crystal	symmetry	case	functional	remark	result
Cs2BeCrBr6	P21/m	-	r²SCAN+rVV10	-	volume 33.8 Å³ per atom
tetragonal Cs2NiFeO4	I-4, no. 82	-	r²SCAN+rVV10	-	density 5.23 g/cm³; energy above competing phases 31 meV/atom; cohesive energy 4.42 eV/atom
rhombohedral Li8MgGe	R3m, no. 160	-	GGA-PBE	-	magnetic moment 0.00 μB per atom
NaMn(SO4)F	C2/c	-	constrained RPA (on PBEsol's bands without spin)	-	repulsion U in the frontier d bands by constrained RPA 6.2 eV; Hund's coupling J in the frontier d bands by constrained RPA 0.55 eV; ratio U/W of the frontier d bands by constrained RPA 3.27; ratio of the cost of moving an electron between two ions to its orbitals' spread by hopping 10.02
CoAlSi	I4/mmm	-	r²SCAN	-	volume 13.5 Å³ per atom
orthorhombic Ni2SiP	Pmn21, no. 31	-	r²SCAN	-	volume 12.0 Å³ per atom
Eu2Rh11H6	P4/mmm	-	r²SCAN	-	formation energy -0.21 eV per atom
rhombohedral CsPt2Se2	R-3m, no. 166	-	HSEsol	-	theoretical band gap 1.80 eV
PdF2	I41/amd	double counting: following, kelvin: 600	PBEsol+DMFT at 600 K	-	magnetic ions' share of the states at the poorer edge of the gap by DMFT, taken as 0 if there is no gap or a wide band sets it 78 %
Ce3Ta2N6	I4/mmm	-	r²SCAN	the magnetic order is undecided	largest atomic moment 0.91 μB; magnetisation 0.22 T; size of the spin polarisation at Fermi level 59 %; lead of parallel spins over the best other order 2 meV per magnetic atom
orthorhombic strontium bromate (Sr(BrO3)2)	Fdd2, no. 43	-	r²SCAN	-	volume 16.2 Å³ per atom
monoclinic MnCr2O5	C2/c, no. 15	-	r²SCAN+U	-	formation energy -2.14 eV per atom